## Sr-Au-Sn compound Sr2Au3Sn5 (Cmc2_1)
r2SCAN+rVV10 results
compression modulus: 65 GPa

## NaTaO3 (Pnma)
r²SCAN results
compression modulus: 87 GPa

## Au-Zn compound Au7Zn (Fm-3m)
r²SCAN results
compression modulus: 149 GPa

## Bi8Se7 (P-3m1)
r2SCAN+rVV10 results
compression modulus: 37 GPa

## Zn2VO4 (P4122)
r²SCAN results
compression modulus: 180 GPa

## D022 Pd3Ta (I4/mmm)
r²SCAN results
compression modulus: 231 GPa

## KAlTi3O8 (Cm)
r²SCAN results
compression modulus: 150 GPa

## RaAg (P63/mmc)
r2SCAN+rVV10 results
compression modulus: 16 GPa

## InMg2PN4 (Pmn2_1)
r²SCAN results
compression modulus: 157 GPa

## ZnBeGe2As4 (I-4)
r2SCAN+rVV10 results
compression modulus: 76 GPa

## Ba3Nb2O18P4 (P-1)
r²SCAN results
compression modulus: 54 GPa

## Na2Ti3O7 (P21/m)
r²SCAN results
compression modulus: 105 GPa

## cobalt beryllium silicide (Co2BeSi) (P4/mmm)
r²SCAN results
compression modulus: 231 GPa

## Tm-Pt-Ga compound TmPtGa5 (P4/mmm)
r²SCAN results
compression modulus: 97 GPa

## uranium hafnium nitride (UHfN2) (R-3m)
r²SCAN results
compression modulus: 236 GPa

## lithium aluminum titanium nitride (LiAl7Ti8N16) (P-1)
r²SCAN results
compression modulus: 269 GPa

## Nd-Mg-Ga compound Nd3Mg4Ga4 (Immm)
r²SCAN results
compression modulus: 59 GPa

## barium manganese oxide (BaMn2O4) (Pbcm)
r2SCAN+rVV10 results
compression modulus: 96 GPa

## double perovskite lanthanum zinc titanate
r2SCAN+rVV10 results
compression modulus: 171 GPa

## Sc-Mn-Ga compound Sc3Mn2Ga6 (Pnma)
r²SCAN results
compression modulus: 87 GPa

## scandium tantalum nitride (Sc4TaN5) (P6_3/mmc)
r²SCAN results
compression modulus: 244 GPa

## nickel oxide (Ni9O10) (P-1)
r2SCAN+U results
compression modulus: 189 GPa

## ZrTe4 (P4/mcc)
r2SCAN+rVV10 results
compression modulus: 31 GPa

## Ba2GeS4 (P21/m)
r²SCAN results
compression modulus: 31 GPa

## Li-Sr compound LiSr8 (I4/mmm)
r²SCAN results
compression modulus: 11 GPa

## NiSi2 (Fm-3m)
r²SCAN results
compression modulus: 163 GPa

## CdAg2SiTe3S (Cm)
r²SCAN results
compression modulus: 46 GPa

## NdPt (Pnma)
r²SCAN results
compression modulus: 101 GPa

## scandium rhodium silicide (Sc2Rh5Si) (Pbam)
r²SCAN results
compression modulus: 200 GPa

## Sc-Zr-Ni-Sn compound ScZrNi2Sn2 (R3m)
r2SCAN+rVV10 results
compression modulus: 120 GPa

## Y-Co-Ru compound Y2CoRu3 (R-3m)
r2SCAN+rVV10 results
compression modulus: 160 GPa

## CdAg2GeS4 (Pna2_1)
r²SCAN results
compression modulus: 59 GPa